According to r²SCAN, a Zn atom (neighbours O at 1.87, 2.00 and 2.12 Å; H at 1.64 Å; nearest metal Ga at 2.95 Å; 1.64 Å from the defect) at interstitial H (charge -1; as H on metal; nearest metals Zn at 1.6 Å, In at 2.1 Å, Ga at 2.3 Å, Ga at 2.9 Å and Ga at 3.0 Å) in amorphous InGaZnO4 (cooled at 270 K/ps) (remark: such values missed their lab check; a learned potential made the glass; usually not the lowest form at this charge) has a ⁶⁷Zn C_Q of 25.3 MHz and an EFG asymmetry parameter η of 0.67.